At the PBEsol level, the Bi2NiZr4 (101) surface in I4/mcm (9.2 Å slab) shows a vacuum work function of 3.58 eV.